Simulation summary

Li2BaIn2Sn2 (R-3m) by r²SCAN => resistivity times mean free path along worst axis 188 ×10⁻¹⁶ Ω m²
La$_2$Ir$_3$PdSb$_4$ (P$\bar{4}$m2) by r²SCAN => electrons per atom (filled shells, La 5d) 2.2, band centre from the Fermi level (filled shells, La 5d) -2.56 eV, electrons per atom (filled shells, La 4f) 0.2, band centre from the Fermi level (filled shells, La 4f) -1.77 eV, electrons per atom (filled shells, Ir 5d) 8.2, band centre from the Fermi level (filled shells, Ir 5d) -2.91 eV
Ca$_6$Pd$_2$N (P2$_1$/c) by r²SCAN => elastic constant (C11) 59.6 GPa, elastic constant (C12) 27.9 GPa, elastic constant (C13) 23.9 GPa, elastic constant (C22) 56.3 GPa, elastic constant (C23) 32.6 GPa, elastic constant (C33) 50.8 GPa
La$_2$Ni$_4$PdSb$_3$ (P$\bar{4}$m2) by r²SCAN => interband ε2 (3 eV) 8.8, interband ε2 (5 eV) 9.0
Sc3Mg2In (P4/mmm) by r²SCAN => resistivity times mean free path along worst axis 20.9 ×10⁻¹⁶ Ω m²
Ti$_3$TaC$_2$ (R$\bar{3}$m) by r²SCAN => nearest neighbours (Ti–C) 2.11 Å, nearest neighbours (Ta–C) 2.12 Å
Cs$_4$UGe$_8$O$_{20}$ (P2$_1$/c) by r²SCAN+U => site moments (U) 1.66 μB
BiNiIn$_2$S$_6$ (P2$_1$/m) by r²SCAN+rVV10 => nearest neighbours (Ni–S) 2.15 Å, nearest neighbours (In–S) 2.54 Å, nearest neighbours (Bi–S) 2.65 Å